Calculated properties

formula  case  method  remark  axial hyperfine parameter b of ⁹¹Zr (defined by A∥ = a + 2b) [MHz]
baddeleyite (ZrO₂)  complex formed by a substitutional Mg impurity at the Zr site and a substitutional C impurity at the O site, charge -1, spin 1/2, on the O site with 3 Zr at a mean 2.09 Å, about C1 symmetry, nucleus: Zr with 6 O at 2.10 to 2.29 Å and 1 C at 2.38 Å, 2.38 Å from the atom with the most spin  r²SCAN on HSE06 geometries  this charge is never the stable one; the isotropic part lacks core polarization; in a test radical the isotropic part was over 25% off the all-electron value  -9.41